DFT results

MgRhPdZn intermetallic [F-43m, #216]
functional: r2SCAN
colour parameter L*: 79
redness (a*): -3
yellowness (b*): 4
CIELAB chroma C*: 5

Sr3TlBi2 intermetallic [Immm, #71]
functional: r2SCAN+rVV10
colour parameter L*: 75
redness (a*): 2
yellowness (b*): -1
CIELAB chroma C*: 2

Ca2PdCu4Ge3 (calcium palladium copper germanide) [P-4m2, #115]
functional: r2SCAN
colour parameter L*: 80
redness (a*): 5
yellowness (b*): 10
CIELAB chroma C*: 11

HfMnGa intermetallic [P63/mmc, #194]
functional: r2SCAN
colour parameter L*: 77
redness (a*): 3
yellowness (b*): 1
CIELAB chroma C*: 3

Y2Ni4GaSi3 (yttrium nickel gallium silicide) [P-4m2, #115]
functional: r2SCAN
colour parameter L*: 74
redness (a*): 1
yellowness (b*): 7
CIELAB chroma C*: 7

half-Heusler MgNiSb
functional: r2SCAN
colour parameter L*: 52
redness (a*): 36
yellowness (b*): -20
CIELAB chroma C*: 42

Ag12Au3Ga [P4/mmm]
functional: r2SCAN
colour parameter L*: 95
redness (a*): -2
yellowness (b*): 7
CIELAB chroma C*: 7

Sc4MgRh2Zn intermetallic [R-3m, #166]
functional: r2SCAN
colour parameter L*: 67
redness (a*): 3
yellowness (b*): -4
CIELAB chroma C*: 5

URhAl intermetallic [P-62m, #189]
functional: r2SCAN
colour parameter L*: 79
redness (a*): -1
yellowness (b*): 7
CIELAB chroma C*: 7

AgAuF2 [R-3m]
functional: r2SCAN
colour parameter L*: 53
redness (a*): 1
yellowness (b*): -9
CIELAB chroma C*: 9

LaYBiO2 (lanthanum yttrium bismuth oxide) [I4mm, #107]
functional: r2SCAN
colour parameter L*: 50
redness (a*): 37
yellowness (b*): 2
CIELAB chroma C*: 37

Ca2Pd3P3 (calcium palladium phosphide) [Immm, #71]
functional: r2SCAN
colour parameter L*: 68
redness (a*): 5
yellowness (b*): -1
CIELAB chroma C*: 5

Ba3RuO7 (barium ruthenium oxide) [P4/mbm, #127]
functional: r2SCAN
colour parameter L*: 61
redness (a*): -1
yellowness (b*): -8
CIELAB chroma C*: 8

Hf2TlC (hafnium thallium carbide) [P63/mmc, #194]
functional: r2SCAN
colour parameter L*: 78
redness (a*): -2
yellowness (b*): 5
CIELAB chroma C*: 5

Sr3Ag4In4 intermetallic [Immm, #71]
functional: r2SCAN
colour parameter L*: 81
redness (a*): -2
yellowness (b*): 1
CIELAB chroma C*: 2

NiRh2Pt intermetallic [P4/mmm, #123]
functional: r2SCAN
colour parameter L*: 90
redness (a*): 1
yellowness (b*): 2
CIELAB chroma C*: 2

NiSi2P3 [Imm2, #44]
functional: r2SCAN
colour parameter L*: 71
redness (a*): -2
yellowness (b*): -5
CIELAB chroma C*: 5

TiNi9Ga2 intermetallic [P4/mmm, #123]
functional: r2SCAN
colour parameter L*: 84
redness (a*): 2
yellowness (b*): 3
CIELAB chroma C*: 4

Lu4Rh7Ge6 (lutetium rhodium germanide) [Im-3m, #229]
functional: r2SCAN
colour parameter L*: 80
redness (a*): -4
yellowness (b*): 9
CIELAB chroma C*: 9

La2PtAu intermetallic [P21/m, #11]
functional: r2SCAN
colour parameter L*: 73
redness (a*): 8
yellowness (b*): 13
CIELAB chroma C*: 15

HfPd2 [Cmcm]
functional: r2SCAN
colour parameter L*: 74
redness (a*): 1
yellowness (b*): 3
CIELAB chroma C*: 3

Ca2NiC2 [C2/c]
functional: r2SCAN
colour parameter L*: 63
redness (a*): -4
yellowness (b*): -4
CIELAB chroma C*: 6

CaInGe (calcium indium germanide) [C2/m, #12]
functional: r2SCAN
colour parameter L*: 80
redness (a*): 3
yellowness (b*): 0.00
CIELAB chroma C*: 3

Er2RuIn intermetallic [P4/mmm, #123]
functional: r2SCAN
colour parameter L*: 75
redness (a*): 2
yellowness (b*): -1
CIELAB chroma C*: 2